Calculated properties

crystal & space group & method & result \\
\hline
C12H10CuN6S2 & C2/c & r²SCAN+rVV10 & nearest-neighbour bond length d(N–H) 1.00 Å; nearest-neighbour bond length d(C–H) 1.08 Å; nearest-neighbour bond length d(C–N) 1.18 Å; nearest-neighbour bond length d(C–S) 1.62 Å; nearest-neighbour bond length d(Cu–N) 1.93 Å \\
LaPd4CuIn2 & R-3m & DFT-r2SCAN & nearest-neighbour bond length d(Pd–Cu) 2.57 Å; nearest-neighbour bond length d(Pd–In) 2.68 Å; nearest-neighbour bond length d(La–Pd) 3.16 Å \\
Cs2U3PuO12 & R-3m & DFT-r2SCAN & nearest-neighbour bond length d(U–O) 2.01 Å; nearest-neighbour bond length d(Pu–O) 2.22 Å; nearest-neighbour bond length d(Cs–O) 3.46 Å \\
RbMoO2F3 & Imma & DFT-r2SCAN & nearest-neighbour bond length d(Mo–O) 1.70 Å; nearest-neighbour bond length d(Mo–F) 1.91 Å; nearest-neighbour bond length d(Rb–O) 2.88 Å \\
K2Li14Zr3O14 & Immm & DFT-r2SCAN & nearest-neighbour bond length d(Li–O) 1.88 Å; nearest-neighbour bond length d(Zr–O) 2.04 Å; nearest-neighbour bond length d(K–O) 2.97 Å \\
Na2TlNbS4 & Fmm2 & r²SCAN+rVV10 & nearest-neighbour bond length d(Nb–S) 2.27 Å; nearest-neighbour bond length d(Na–S) 2.76 Å; nearest-neighbour bond length d(Tl–S) 3.02 Å \\
MgZnTe2 & Pmn21 & r²SCAN+rVV10 & nearest-neighbour bond length d(Zn–Te) 2.64 Å; nearest-neighbour bond length d(Mg–Te) 2.76 Å \\
K4Cu3F10 & I4/mmm & r²SCAN+U & nearest-neighbour bond length d(Cu–F) 1.89 Å; nearest-neighbour bond length d(K–F) 2.62 Å \\